When LiMg$_{2}$TaN$_{3}$F (space group Amm2) is calculated with DFT (r2SCAN), the density is 6.29 g/cm³, the energy above competing phases is 95 meV/atom and the cohesive energy is 5.21 eV/atom.
When Dy$_{3}$PbB (space group Pm$\bar{3}$m) is calculated with DFT-PBEsol, the shear modulus is 50 GPa and the Young's modulus is 120 GPa.
When monoclinic TaS$_{3}$ is calculated with DFT (r2SCAN), the least plasma energy over polarisations is 0.33 eV, the ratio of the second-greatest to the greatest of the three principal plasma energies is 0.19, the share of sunlight that a flat surface absorbs is 66 %, the transmittance of daylight through a film 10 nm thick is 45 %, the plasmonic quality −ε1/ε2 at 633 nm is 0.00 and the reflectance at 633 nm is 31 %.
When GaSi2PO2N4 (space group P21) is calculated with DFT (r2SCAN), the lattice thermal conductivity in its best direction at 300 K by the Boltzmann equation in r2SCAN is 43.70 W/(m K).
We ran r2SCAN, from the optical spectrum on AuInGa (space group R-3m) and found that its plasma energy of the free electrons is 7.31 eV.
When Li$_{2}$In$_{3}$Sn$_{3}$ (space group R$\bar{3}$m) is calculated with DFT (r2SCAN), the density is 5.36 g/cm³, the energy above competing phases is 38 meV/atom, the cohesive energy is 2.69 eV/atom and the states at Fermi level is 0.18 per eV per atom.
We ran DFT (r2SCAN) on KNaPtTe (space group Pmmn) and found that its formation energy is -0.7 eV/atom.
When ZnFeOF3 (space group P21/m) (temperature: 300) is calculated with Boltzmann equation in r2SCAN+U, the mean width of the phonons, as a share of their frequency, in r2SCAN+U at 300 K is 4.5 % and the share of the lattice thermal conductivity that is tunnelling between modes at 300 K by the Boltzmann equation in r2SCAN+U is 15.67 %.